Simulation summary

Ba3Si2As4 in No. 15 by r2SCAN+rVV10 -> C11 81.2 GPa, C12 38.1 GPa, C13 16.3 GPa, C22 80.2 GPa, C23 13.7 GPa, C33 92.9 GPa
AuCrS4 in No. 10 by r²SCAN -> C11 96.1 GPa, C12 29.2 GPa, C13 15.7 GPa, C22 163 GPa, C23 35.9 GPa, C33 86.7 GPa